First-principles data

DFT-PBE gives a 2D slab of Al₅InTeSe₃S₂ (remark: doubtful: it includes the strain energy of another functional's geometry) an energy of mixing from In6TeSe3S2 and Al6TeSe3S2 as such sheets of 2.281 meV/atom.